| crystal | space group | functional | result |
|---|---|---|---|
| tetragonal IrPt2Rh5 | I4/mmm | r²SCAN | interband ε2 (0.5 eV) 244; interband ε2 (0.75 eV) 102; interband ε2 (1 eV) 66; interband ε2 (1.25 eV) 50; interband ε2 (1.5 eV) 42; interband ε2 (2 eV) 29 |
| Li3Tl2I5 | C2/m | r²SCAN shifted to the HSE06 gap+SOC | refractive index at 589 nm (at 24° from c) 2.28; refractive index at 589 nm (along b) 2.31; refractive index at 589 nm (at 52° from a) 2.32 |